First-principles data

gaseous AlMe2Et, name: ethyldimethylaluminium by binary-encounter-Bethe (BEB) theory on Hartree-Fock orbitals with an ωB97M-V threshold (remark: not checked against measurements) => total ionisation cross section σ$_{ion}$ for 70 eV electrons 14.9 Å², total ionisation cross section σ$_{ion}$ for 100 eV electrons 14.3 Å², total ionisation cross section σ$_{ion}$ for 200 eV electrons 11.0 Å², total ionisation cross section σ$_{ion}$ for 500 eV electrons 6.33 Å², total ionisation cross section σ$_{ion}$ for 1000 eV electrons 3.80 Å²
gaseous WO(OH)2, name: dihydroxooxotungsten by binary-encounter-Bethe (BEB) theory on Hartree-Fock orbitals with an ωB97M-V threshold (remark: not checked against measurements; Hartree-Fock's electronic state may differ from DFT's) => total ionisation cross section σ$_{ion}$ for 70 eV electrons 9.14 Å², total ionisation cross section σ$_{ion}$ for 100 eV electrons 9.24 Å², total ionisation cross section σ$_{ion}$ for 200 eV electrons 7.83 Å², total ionisation cross section σ$_{ion}$ for 500 eV electrons 4.86 Å², total ionisation cross section σ$_{ion}$ for 1000 eV electrons 3.01 Å²
gaseous [CuBr]2, name: copper monobromide dimer by binary-encounter-Bethe (BEB) theory on Hartree-Fock orbitals with an ωB97M-V threshold (remark: not checked against measurements; Hartree-Fock's electronic state may differ from DFT's) => total ionisation cross section σ$_{ion}$ for 70 eV electrons 12.7 Å², total ionisation cross section σ$_{ion}$ for 100 eV electrons 12.8 Å², total ionisation cross section σ$_{ion}$ for 200 eV electrons 11.1 Å², total ionisation cross section σ$_{ion}$ for 500 eV electrons 7.39 Å², total ionisation cross section σ$_{ion}$ for 1000 eV electrons 4.78 Å²
gaseous TiCl3(acac), name: (acetylacetonato)trichlorotitanium by binary-encounter-Bethe (BEB) theory on Hartree-Fock orbitals with an ωB97M-V threshold (remark: not checked against measurements; Hartree-Fock's electronic state may differ from DFT's) => total ionisation cross section σ$_{ion}$ for 70 eV electrons 24.7 Å², total ionisation cross section σ$_{ion}$ for 100 eV electrons 24.4 Å², total ionisation cross section σ$_{ion}$ for 200 eV electrons 19.8 Å², total ionisation cross section σ$_{ion}$ for 500 eV electrons 11.8 Å², total ionisation cross section σ$_{ion}$ for 1000 eV electrons 7.18 Å²